Calculated properties

tetragonal ZrPt6Ag (space group P4/mmm, tetragonal), neutral Pt vacancy (next to 4 Ag and 8 Pt), periodic cell with 32 atoms by DFT (r2SCAN) -> density of states N(E) averaged over approximately EF ± 0.4 eV 0.744 states/eV per atom
monoclinic In5S7 (space group C2/m, monoclinic) by HISS -> density of states N(E) averaged over approximately EF ± 0.4 eV 0.112 states/eV per atom
Ti5IrGa2 (space group I4/mmm), Al substituting for Ga, 12.5% Al by DFT (r2SCAN) -> density of states N(E) averaged over approximately EF ± 0.4 eV 0.774 states/eV per atom
cubic Mg4As3 (space group I-43d, cubic) by HSE03 -> density of states N(E) averaged over approximately EF ± 0.4 eV 0.473 states/eV per atom
Ca3Sn (space group P63/mmc), neutral Sn interstitial, 24-atom cell by DFT (r2SCAN) -> density of states N(E) averaged over approximately EF ± 0.4 eV 0.324 states/eV per atom
trigonal Ta2NbCN2 (space group P3m1, trigonal) by DFT (PBEsol) -> density of states N(E) averaged over approximately EF ± 0.4 eV 0.407 states/eV per atom
monoclinic ZrAu6Ag (space group C2/m, monoclinic) by r2SCAN+SOC -> density of states N(E) averaged over approximately EF ± 0.4 eV 0.383 states/eV per atom
orthorhombic CsUCuSe3 (space group Cmcm, orthorhombic), neutral Se vacancy (4-fold site), periodic cell with 36 atoms by DFT (LDA) -> density of states N(E) averaged over approximately EF ± 0.4 eV 1.211 states/eV per atom, electron spin polarization in an energy window around EF 94.76 %, total magnetic moment per cell 13.99 μB, maximum spin magnetic moment on a single atom 2.194 μB
orthorhombic ZrSi2 (space group Cmcm, orthorhombic), substitutional Sc on the Zr site, 25% Sc doping by DFT (PBEsol) (remark: doubtful: the average over energy may be far from the value at the Fermi level itself, and can even change the other way) -> density of states N(E) averaged over approximately EF ± 0.4 eV 0.203 states/eV per atom
monoclinic Pd2Au3Cu (space group C2/m, monoclinic), neutral Pd vacancy (site 3 of 3), periodic cell with 36 atoms by DFT (PBEsol) -> density of states N(E) averaged over approximately EF ± 0.4 eV 0.458 states/eV per atom
orthorhombic Pd2CuAl (space group Pmmm, orthorhombic) by DFT (r2SCAN) -> density of states N(E) averaged over approximately EF ± 0.4 eV 0.287 states/eV per atom
cubic BaSrMgTaO6 (space group F-43m, cubic), neutral O vacancy, periodic cell with 40 atoms by HISS -> density of states N(E) averaged over approximately EF ± 0.4 eV 0.392 states/eV per atom
orthorhombic FeIr3Zn2 (space group Cmmm, orthorhombic) by DFT (r2SCAN) -> density of states N(E) averaged over approximately EF ± 0.4 eV 0.511 states/eV per atom, electron spin polarization in an energy window around EF 22.53 %, isotropic shear modulus μ (Hill approximation) 105.3 GPa, Hill-averaged Young's modulus 275.8 GPa, maximum spin magnetic moment on a single atom 3.388 μB, νH 0.310
hexagonal YCu2Zn3 (space group P6/mmm, hexagonal), substitutional Gd on the Y site, 1 in every 6 substituted by hybrid DFT (HSE06) -> density of states N(E) averaged over approximately EF ± 0.4 eV 0.394 states/eV per atom, electron spin polarization in an energy window around EF -1.11 %, total magnetic moment per cell 7.409 μB, maximum spin magnetic moment on a single atom 7.186 μB
cubic CaRh3O4 (space group Pm-3n, cubic), neutral O vacancy, periodic cell with 32 atoms by DFT (LDA) (remark: doubtful: the average over energy may be far from the value at the Fermi level itself, and can even change the other way) -> density of states N(E) averaged over approximately EF ± 0.4 eV 0.898 states/eV per atom
monoclinic Zr2Ta2MoC5 (space group Cm, monoclinic), substitutional P on the C site (next to 6 Ta), 1 in every 15 substituted by hybrid DFT (HSE06) -> density of states N(E) averaged over approximately EF ± 0.4 eV 0.276 states/eV per atom